RhIr3Si2 (Pmc21) / r2SCAN / elastic modulus c44: 119 GPa / elastic modulus c55: 166 GPa / elastic modulus c66: 116 GPa
C10H12O14Y2 (P-1) / r2SCAN+rVV10 / elastic modulus c24: 5.3 GPa / elastic modulus c25: -4.9 GPa / elastic modulus c26: 12.9 GPa / elastic modulus c34: -11.9 GPa / elastic modulus c35: 7.3 GPa / elastic modulus c36: 2.8 GPa
Ru2Sb3P (Pm) / r2SCAN / elastic modulus c46: -0.3 GPa
TiOBr (Pmmn) / r2SCAN+U+rVV10 / elastic modulus c11: 106 GPa / elastic modulus c12: 33.2 GPa / elastic modulus c13: 17.4 GPa / elastic modulus c22: 208 GPa / elastic modulus c23: 15.4 GPa / elastic modulus c33: 34.9 GPa
Mg2BN2Br (C2/c) / r2SCAN / elastic modulus c11: 184 GPa / elastic modulus c12: 55.4 GPa / elastic modulus c13: 44.5 GPa / elastic modulus c22: 142 GPa / elastic modulus c23: 52.4 GPa / elastic modulus c33: 82.5 GPa
MgPdPt4As (P4/mmm) / r2SCAN / elastic modulus c11: 272 GPa / elastic modulus c12: 176 GPa / elastic modulus c13: 141 GPa / elastic modulus c33: 266 GPa / elastic modulus c44: 71.6 GPa / elastic modulus c66: 119 GPa
KCa2(HPO4)(H2PO4)3·2H2O (P1) / r2SCAN / elastic modulus c44: 22.9 GPa / elastic modulus c55: 26.1 GPa / elastic modulus c66: 22.3 GPa / elastic modulus c14: 2.2 GPa / elastic modulus c15: 4.1 GPa / elastic modulus c16: 0.0 GPa
Zr(SeO3)2 (P21/c) / r2SCAN / elastic modulus c11: 84.7 GPa / elastic modulus c12: 41.5 GPa / elastic modulus c13: 26.6 GPa / elastic modulus c22: 90.3 GPa / elastic modulus c23: 39.3 GPa / elastic modulus c33: 48.7 GPa
InAsSe3 (C2/m) / r2SCAN+rVV10 / elastic modulus c44: 5.5 GPa / elastic modulus c55: 9.5 GPa / elastic modulus c66: 9.2 GPa / elastic modulus c15: 0.7 GPa / elastic modulus c25: 4.9 GPa / elastic modulus c35: 4.7 GPa
CsAs4F13 (I-4) / r2SCAN / elastic modulus c11: 21.5 GPa / elastic modulus c12: 9.8 GPa / elastic modulus c13: 12.8 GPa / elastic modulus c33: 30.8 GPa / elastic modulus c44: 8.5 GPa / elastic modulus c66: 5.6 GPa
Ca3AsP2 (P-62m) / r2SCAN+rVV10 / elastic modulus c11: 104 GPa / elastic modulus c12: 39.1 GPa / elastic modulus c13: 25.8 GPa / elastic modulus c33: 111 GPa / elastic modulus c44: 33.3 GPa
Ca2Au2Sb (Immm) / r2SCAN+rVV10 / elastic modulus c11: 99.4 GPa / elastic modulus c12: 49.2 GPa / elastic modulus c13: 58.8 GPa / elastic modulus c22: 90.7 GPa / elastic modulus c23: 44.5 GPa / elastic modulus c33: 78.7 GPa
La2IrPd3Al4 (P-4m2) / r2SCAN / elastic modulus c11: 147 GPa / elastic modulus c12: 82.9 GPa / elastic modulus c13: 96.3 GPa / elastic modulus c33: 141 GPa / elastic modulus c44: 39.8 GPa / elastic modulus c66: 10.8 GPa
Ba2YTiO6 (Fm-3m) / r2SCAN / elastic modulus c11: 265 GPa / elastic modulus c12: 75.4 GPa / elastic modulus c44: 59.3 GPa
C7H11NO8Sr (P-1) / r2SCAN+rVV10 / elastic modulus c11: 61.8 GPa / elastic modulus c12: 23.5 GPa / elastic modulus c13: 35.5 GPa / elastic modulus c22: 34.0 GPa / elastic modulus c23: 20.5 GPa / elastic modulus c33: 81.8 GPa
La3Pt2Si4 (C2/m) / r2SCAN / elastic modulus c44: 50.1 GPa / elastic modulus c55: 60.5 GPa / elastic modulus c66: 51.1 GPa / elastic modulus c15: -17.4 GPa / elastic modulus c25: -11.1 GPa / elastic modulus c35: -20.9 GPa
Sc2RuInC (P4/mmm) / r2SCAN / elastic modulus c11: 243 GPa / elastic modulus c12: 33.7 GPa / elastic modulus c13: 87.2 GPa / elastic modulus c33: 368 GPa / elastic modulus c44: 70.5 GPa / elastic modulus c66: 43.7 GPa
CaAuInGa (Amm2) / r2SCAN / elastic modulus c11: 98.1 GPa / elastic modulus c12: 59.2 GPa / elastic modulus c13: 35.0 GPa / elastic modulus c22: 126 GPa / elastic modulus c23: 43.8 GPa / elastic modulus c33: 119 GPa
C10H10N2O2S (Cc) / r2SCAN+rVV10 / elastic modulus c11: 11.1 GPa / elastic modulus c12: 10.4 GPa / elastic modulus c13: 10.8 GPa / elastic modulus c22: 12.9 GPa / elastic modulus c23: 9.8 GPa / elastic modulus c33: 31.3 GPa
CaPtAl4Ge2 (R-3m) / r2SCAN / elastic modulus c11: 139 GPa / elastic modulus c12: 49.1 GPa / elastic modulus c13: 53.7 GPa / elastic modulus c33: 120 GPa / elastic modulus c44: 42.0 GPa / elastic modulus c14: 13.5 GPa
SmPS (Pnma) / r2SCAN / elastic modulus c11: 176 GPa / elastic modulus c12: 18.7 GPa / elastic modulus c13: 49.5 GPa / elastic modulus c22: 203 GPa / elastic modulus c23: 40.9 GPa / elastic modulus c33: 154 GPa
ScHfSnC (P63mc) / r2SCAN / elastic modulus c11: 250 GPa / elastic modulus c12: 63.5 GPa / elastic modulus c13: 59.4 GPa / elastic modulus c33: 236 GPa / elastic modulus c44: 76.5 GPa
Sr2Co2As2N (C2/m) / r2SCAN / elastic modulus c44: 44.2 GPa / elastic modulus c55: 39.3 GPa / elastic modulus c66: 37.2 GPa / elastic modulus c15: -1.9 GPa / elastic modulus c25: 14.9 GPa / elastic modulus c35: -12.6 GPa
TlFeBr4 (Pnna) / r2SCAN+U+rVV10 / elastic modulus c44: 3.4 GPa / elastic modulus c55: 5.5 GPa / elastic modulus c66: 9.8 GPa